First-principles data

When Ag_{Zn} in AgZnPO₄ (space group P2₁/c) is calculated with HSE06 (remark: further charges may be stable), the acceptor ionization energy (0/-) is 1.19 eV and the acceptor level (0/-) below Ec is 2.40 eV.